Simulation summary

| crystal | symmetry | case | functional | result |
|---|---|---|---|---|
| Cs2Cr2UO9(NO3)2 | P-1 | - | DFT-r2SCAN | calculated lowest direct energy gap with spin–orbit effects 2.48 eV |
| monoclinic CdRuCl₆ | C2/m | 99Ru Mössbauer spectrum | r²SCAN+rVV10 | Ru isomer shift relative to Ru metal -0.37 mm/s; e²qQ for Ru -1.62 mm/s; electric field gradient V_zz at Ru -20.8 ×10²¹ V/m²; Ru-site field-gradient asymmetry parameter 0.00 |
| orthorhombic Sr₂Rh₃Sn₄ | Fmmm | - | DFT-r2SCAN | V/N 23.2 Å³ per atom |
| Ni3(AsO4)2 | P-1 | - | DFT-HSE06 | calculated minimum direct band gap 4.11 eV |
| monoclinic Pd₂Au₃Sn₂ | C2/m | - | DFT-r2SCAN | lightness (L*) 84; a* value 1; color parameter b* 9; chroma (C*_ab) 9 |
| rhombohedral Y₂NiRu₃ | R-3m | - | DFT-r2SCAN | mean atoms-in-molecules (AIM) basin volume for Y 14.3 Å^3; mean atoms-in-molecules (AIM) basin volume for Ni 15.1 Å^3; mean atoms-in-molecules (AIM) basin volume for Ru 19.4 Å^3 |
| monoclinic Cs₃Ho₂TmTe₆ | C2/m | - | r²SCAN+rVV10 shifted to the HSE06 gap | n_∞ 2.47; high-frequency dielectric constant ε_∞ 6.10; index of refraction at 589 nm 2.74; zero-frequency electronic birefringence Δn(0) 0.102; Δn(589 nm) 0.187; photon energy at which the direct absorption coefficient reaches 1 μm⁻¹ 2.86 eV |
| CaY2Ni4Ga2 | C2/m | - | DFT-r2SCAN | PDOS(E_F) of calcium 3d orbitals per eV per atom of Ca 0.24; PDOS(E_F) of yttrium 4d orbitals per eV per atom of Y 0.71; PDOS(E_F) of nickel 3d orbitals per eV per atom of Ni 0.54; PDOS(E_F) of gallium 4s orbitals per eV per atom of Ga 0.035; PDOS(E_F) of gallium 4p orbitals per eV per atom of Ga 0.49 |